Simulation summary

crystal  symmetry  case  theory  remark  result
orthorhombic Gd2Ni8SiGe  Immm  -  MACE-MPA-0 (machine-learned potential)  -  VRH shear modulus G 67.10 GPa; VRH Young's modulus 175.4 GPa; maximum phonon frequency at Γ (simulation cell) 362.7 cm^-1; energy of mixing ΔE_mix (reference states: GdNi4Si and GdNi4Ge, both in space group Cmmm) -0.643 meV per atom; VRH Poisson's ratio 0.307; longitudinal sound speed in the polycrystalline material 5.255 km s⁻¹
tetragonal La2PdO2 (lanthanum palladium oxide)  I4/mmm  (100) surface plane, d_slab = 3.9 Å  r2SCAN+D3(BJ)-ATM  -  CBM depth below vacuum 2.25 eV
rhombohedral CsAcTe2 (cesium actinium telluride)  R-3m  -  r2SCAN  -  formation enthalpy -1.80 eV atom⁻¹
triclinic W3AlO8 (tungsten aluminum oxide)  P-1  substitutional S impurity at the O site (S_{O}) (site 2 of 8), substitution level 1/32  r2SCAN  -  DOS near EF (about ±0.4 eV) 0.289 states/eV per atom
rhombohedral Sn2Ge3SiN8  R3m  neutral Ge vacancy (V_{Ge}), 28-atom supercell, referenced to the pure elements  r2SCAN+D3(BJ)  doubtful: it includes the strain energy of another functional's geometry  formation energy 6.97 eV
trigonal Sc-Cu-Zn compound Sc3Cu2Zn  P-3m1  neutral Zn-on-Cu antisite defect (Zn_{Cu}) (site 1 of 3), cell size N_atoms = 36  HSE06  -  DOS near EF (about ±0.4 eV) 0.548 states/eV per atom
tetragonal GeSc2Te4(100) slab  I-4m2  d_slab = 5.8 Å  r2SCAN  -  CBM depth below vacuum 4.13 eV
FeSi2  P4/mmm  Ca substituting for Fe, 1 in 8  LDA  -  DOS near EF (about ±0.4 eV) 0.542 states/eV per atom; spin polarisation in the vicinity of the Fermi level 8.54 %; net magnetic moment of the simulation cell (spin only) 1.733 μB; largest on-site spin moment 0.387 μB